Ge2Lu2O7 (No. 12) was studied in r²SCAN, where its calculated Eg (direct) equals 4.51 eV.
Bi2HgTe4 (No. 166) was studied in rev-vdW-DF2, where its mean atomic volume equals 32.8 A^3/atom.
Within HSE06, of the electrons alone, at long wavelengths, FrLaO2 (No. 33) is found to have an optical anisotropy Δn of 0.015 and a RI of 1.760.
Within r2SCAN+rVV10, AgRbSb4Zn (No. 22) is found to have a ρ_calc of 5.47 g/cm³, an energy relative to competing phases of 82 meV atom⁻¹, an E_coh per atom of 2.54 eV atom⁻¹ and a DOS(EF) of 0.20 per eV per atom.
AcCuPb (No. 194) was studied in r²SCAN, where its formation energy from the elements equals -0.50 eV atom⁻¹.
B6La (No. 221) was studied in r²SCAN, where its electrical resistivity due to phonon scattering at 300 K in the direction of highest conductivity, calculated with r²SCAN equals 7.10 μΩ-cm.
Within r²SCAN, AlB4Tc3W (No. 44) is found to have a mean atomic volume of 10.3 A^3/atom.
B32 NaTl was studied in r²SCAN, where its ρ_calc equals 7.19 g/cm³, its energy relative to competing phases equals -16 meV atom⁻¹, its E_coh per atom equals 1.75 eV atom⁻¹ and its DOS(EF) equals 0.26 per eV per atom.
Within a calculation of effective masses (r2SCAN on HSE06's structure, without spin-orbit coupling), B2 MgO is found to have a hole effective mass in the lightest direction of 1.12 m_0, a maximum eigenvalue of the hole effective-mass tensor of 1.12 m_0, a separation ΔE between the top valence band and the next lower band at the hole band edge of 3.00 eV, a minimum interband spacing to the next-higher band over near-edge electron states of 5.00 eV and a minimum splitting between the top two valence bands near the VBM of 3.00 eV.
Ga2Li2STe3 (No. 5) was studied in HSE06, where its calculated VBM–CBM gap equals 2.73 eV.
Within a learned potential, on a structure that the potential relaxed and DFT didn't, CLa5Sn3 (No. 193) is found to have an equilibrium volume V0 from ML force field relaxation only (no DFT relaxation) of 29.49 A^3/atom, an energy of formation ΔEf from a machine-learned interatomic potential at the geometry optimized with that potential rather than DFT of -0.729 eV atom⁻¹ and a MLP-predicted formation energy with respect to competing phases for a structure relaxed by the MLP only, without DFT of 31 meV atom⁻¹.
Within r²SCAN, LiPt2Sc (No. 225) is found to have a mean atomic volume of 15.5 A^3/atom.
Within derived from HSE06 and from r2SCAN's bands fitted to HSE06's (with spin-orbit coupling), BCuSSe (No. 24) (temperature: 300, bands: hse06, carriers: holes, doping: 19) is found to have a calculated SOC-corrected band gap of 2.55 eV.
Within r²SCAN, zinc blende BePo is found to have a mean atomic volume of 25.3 A^3/atom.
Ge2O6Ti (No. 65) was studied in HSE06, where its calculated VBM–CBM gap equals 3.02 eV.
Within r2SCAN with independent particles and r2SCAN's gap, where absorption reaches 1 per μm, AuSbTe (C2/c) (gap: own, wavelength: 589, thickness: 500) (remark: by direct transitions alone, 0.15 eV above the indirect gap) is found to have an optical absorption edge taken at α = 1 μm⁻¹ of 0.63 eV.
Within PBEsol, LiPt2 (No. 227) (wavelength: 633, thickness: 10) is found to have a b* of 3, a CIE 1976 a,b chroma of 5, a total solar absorptance of a smooth, flat surface of 29 %, a light transmittance τv of a layer of thickness 10 nm under daylight illumination of 21 %, a width of the energy window where the principal components of Re ε differ in sign of 0.00 eV and an absolute reflectance anisotropy between polarizations at 633 nm of 0 points.
KP3Zn4 (No. 166) was studied in r²SCAN, where its ρ_calc equals 4.11 g/cm³ and its energy relative to competing phases equals -7 meV atom⁻¹.
F8Hg3MoO2Ti (No. 7) was studied in r2SCAN with independent particles and HSE06's gap, where its IPA optical dielectric constant equals 4.01, its Abbe number equals 7.8, its polarization-dependent absorption edge shift equals 0.09 eV and its α(589 nm) equals 0.00 per μm.
Within r2SCAN+rVV10, Ba3CaCl2P2 (No. 8) is found to have a formation energy from the elements of -1.96 eV atom⁻¹.
HfPt5Si (No. 123) was studied in PBEsol, where its net magnetic moment μ equals 0.00 Bohr magnetons per atom.
BiISe (No. 62) was studied in r2SCAN+D4, where its formation energy from the elements equals -0.49 eV atom⁻¹. In the lab, it shows a formation enthalpy of -27.2 kcal/mol (vapour pressure measurement).
Within r²SCAN, CdGeN2 (No. 122) is found to have a high-frequency relative permittivity of 6.29, a lowest Γ-point optical vibrational wavenumber of 118 cm⁻¹ and a maximum phonon frequency ω_max at Γ (with NAC) of 809 cm⁻¹.
Within r2SCAN+rVV10, N5Zr4 (No. 12) is found to have a net magnetic moment μ of 0.00 Bohr magnetons per atom.